{"formula": "3C-silicon carbide", "case": "interstitial Si, 3C polytype, charge +3, spin 1/2, about C3v symmetry, nucleus: Si with 4 C at 1.82 to 1.83 Å and 6 Si at 2.38 to 2.40 Å, part of the defect and with the most spin", "xc": "PBEsol on HSE06 geometries", "remark": "the cell is far too small for this state; the isotropic part lacks core polarization", "isotropic part of the ²⁹Si hyperfine tensor [MHz]": -2.15, "anisotropic part b of the silicon-29 hyperfine interaction (where A∥ = a + 2b) [MHz]": -1.95}